Simulation summary

Formula  Symmetry  System  Method  Remark  Surface energy per unit area [J/m2]
(100) AgSbS surface  Pnma  -  r2SCAN  -  0.27
(311) Ti2C surface  Fd-3m  -  r2SCAN  -  2.63
(010) Th5Rh2 surface  C2/c  -  r2SCAN  -  1.19
ScAgIn  P-62m  (20-21) surface  r2SCAN  perhaps lowered by a distortion  1.11
(0001) SrHf3N4 surface  R-3m  -  r2SCAN  -  1.10
(105) La5Sb4Br surface  Immm  -  r2SCAN+rVV10  -  0.66
Sc3SiS2  Immm  (105) surface  r2SCAN  -  0.87
(10-13) TiNbC surface  P3m1  -  r2SCAN  -  2.39
(100) perovskite YGaO3 surface  -  -  r2SCAN  -  1.43
(30-1) Cu3AsSe2S2 surface  C2  -  r2SCAN  -  0.31
(101) AgCd2GaS4 surface  I-42m  -  r2SCAN+rVV10  -  0.62
(001) Cu2HgSiTe2S2 surface  C2  -  r2SCAN  -  0.33
Mg2SnSiP4  I-4  (103) surface  r2SCAN+rVV10  -  1.05
(110) Cu3AsTe4 surface  I-42m  -  r2SCAN  -  0.32
(010) YRhZn2 surface  Cmcm  -  r2SCAN  -  1.12
(-111) FePd15Se32 surface  P-1  -  r2SCAN  perhaps lowered by a distortion  0.53
(100) ordered CaZr0.5Ti0.5GeO5 surface  P-1  -  r2SCAN  -  0.99
(10-11) Sr3NiPtO6 surface  R-3c  -  r2SCAN  -  1.31
(0001) MgMnTi2O6 surface  R3  -  r2SCAN  -  1.05
Y3Zr2N4  C2/m  (001) surface  r2SCAN  -  1.91
(021) Ag8Hg4Sn3TcSe16 surface  Cm  -  r2SCAN+rVV10  -  0.28
(31-2) Y4Se3S2 surface  C2/m  -  r2SCAN  -  0.54
(210) Ti2VO4 surface  Fdd2  -  r2SCAN+U+rVV10  -  1.73
(110) Fe3Pd8 surface  Cmmm  -  r2SCAN  -  1.88
(510) NbW4 surface  C2/m  -  r2SCAN  -  3.29
(001) Fe2Zn3 surface  I4/mmm  -  r2SCAN  -  1.10
(221) Ni3RhSi8 surface  Pm-3m  no spin  RPBE  -  1.02
(10-13) RuIr2Si2 surface  P-3m1  -  r2SCAN  -  2.29
(1-11) ordered SrTa1.875Nb0.125O6 surface  P1  -  r2SCAN  -  1.27
Hf4AlP  I422  (111) surface  r2SCAN+rVV10  -  2.45
Ce3Rh4  R-3  (11-20) surface  r2SCAN  -  1.12
(110) Pt3Ge2 surface  Cmcm  -  r2SCAN  -  1.01